Simulation summary

Ir in Fm-3m, cleavage fracture on a (111) plane decorated with Ge_Ir substitutional defects, Γ_Ge = 3.91 nm⁻² (1 per 4 primitive 2D cells), cell charge q = 0, cleaved between atomic planes spaced by 2.22 Å / RPBE on rescaled r2SCAN geometries (remark: not checked against measurements) / ideal work of separation to form two relaxed surfaces: 3.51 J m⁻²
RuTi in Pm-3m, (100) cleavage, cleavage between adjacent Ti and Ru planes spaced 1.53 Å apart / PBEsol on rescaled r2SCAN geometries (remark: not checked against measurements; may be of another magnetic state) / Griffith work of fracture after relaxation in a 1×1 in-plane cell (both fracture surfaces together): 6.55 J m⁻² / rigid W<sub>sep</sub> (both faces together, unrelaxed): 7.21 J m⁻² / maximum traction under rigid separation (estimated at the r2SCAN peak-traction opening): 43.0 GPa
RhSi in P2<sub>1</sub>3, (100) cleavage, B20-type structure, d = 1.43 Å across the cleaved interlayer, both faces terminating in Rh and Si / PBEsol on rescaled r2SCAN geometries (remark: not checked against measurements) / Griffith work of fracture after relaxation in a 1×1 in-plane cell (both fracture surfaces together): 3.42 J m⁻² / rigid W<sub>sep</sub> (both faces together, unrelaxed): 3.71 J m⁻² / maximum traction under rigid separation (estimated at the r2SCAN peak-traction opening): 26.8 GPa
BaO<sub>3</sub>Zr in Pm-3m, (110) cleavage, cubic perovskite, stepped fracture surface, in-plane cell 5.95 Å × 8.41 Å / r2SCAN+rVV10 on r2SCAN geometries (remark: not checked against measurements) / relaxed W<sub>sep</sub> (two-surface total, lowest-energy r2SCAN geometry found): 3.09 J m⁻²
Cu in Fm-3m, cleavage fracture on a (100) plane decorated with Li_Cu substitutional defects, Γ_Li = 3.92 nm⁻² (1 per 4 primitive 2D cells), cell charge q = 0, cleaved between atomic planes spaced by 1.79 Å / PBEsol on rescaled r2SCAN geometries (remark: not checked against measurements) / ideal work of separation to form two relaxed surfaces: 3.24 J m⁻²
Al<sub>3</sub>Nb in I4/mmm, (101) cleavage, D0_22 structure, stepped cleavage in a 5.07 × 7.42 Å cell, γ = 73° / r2SCAN+rVV10 on r2SCAN geometries (remark: not checked against measurements; r2SCAN probably overstates the clean faces' magnetism) / relaxed W<sub>sep</sub> (two-surface total, lowest-energy r2SCAN geometry found): 4.56 J m⁻²
CoSi2 in Fm-3m, cleavage on the (210) plane, fluorite-type structure, cut between atomic planes 0.59 Å apart, with Co outermost on one side and Si on the other / r2SCAN+rVV10 on r2SCAN geometries (remark: not checked against measurements; r2SCAN probably overstates the clean faces' magnetism) / Griffith work of fracture after relaxation in a 1×1 in-plane cell (both fracture surfaces together): 4.79 J m⁻² / rigid W<sub>sep</sub> (both faces together, unrelaxed): 5.21 J m⁻² / maximum traction under rigid separation (estimated at the r2SCAN peak-traction opening): 31.9 GPa
NTa in P-6m2, (10-10) cleavage, structure type: WC, bulk layer spacing at the cut: 1.70 Å, terminations of the two faces: N/Ta / PBEsol on rescaled r2SCAN geometries (remark: not checked against measurements; the clean faces are a reconstruction, which may need heat to form) / Griffith work of fracture after relaxation in a 1×1 in-plane cell (both fracture surfaces together): 4.22 J m⁻²
Si<sub>2</sub>Zr in Cmcm, (100) cleavage, C49-type (c < a < b setting), cleavage splitting one atomic layer between both surfaces, terminations of 1 Zr + 1 Si and 1 Zr + 3 Si per surface cell / r²SCAN (remark: not checked against measurements; r2SCAN probably overstates the clean faces' magnetism) / Griffith work of fracture after relaxation in a 1×1 in-plane cell (both fracture surfaces together): 3.72 J m⁻²
Pt in Fm-3m, (311) cleavage, split where the atomic layer spacing is 1.19 Å / r2SCAN+rVV10 on r2SCAN geometries (remark: not checked against measurements) / Griffith work of fracture after relaxation in a 1×1 in-plane cell (both fracture surfaces together): 4.79 J m⁻² / rigid W<sub>sep</sub> (both faces together, unrelaxed): 5.20 J m⁻² / maximum traction under rigid separation (estimated at the r2SCAN peak-traction opening): 29.8 GPa
CuZn in Pm-3m, cleavage on the (111) plane, cut between atomic planes 0.84 Å apart, with Zn outermost on one side and Cu on the other / r²SCAN (remark: not checked against measurements; may depend on the slab's thickness) / Griffith work of fracture after relaxation in a 1×1 in-plane cell (both fracture surfaces together): 3.26 J m⁻²
Mo2C in Pbcn, cleavage on the (001) plane, ζ-Fe2N-type structure, axes a < c < b, a cut that shares one atomic plane's atoms between the two sides, with C outermost on both sides / RPBE on rescaled r2SCAN geometries (remark: not checked against measurements) / Griffith work of fracture after relaxation in a 1×1 in-plane cell (both fracture surfaces together): 5.83 J m⁻²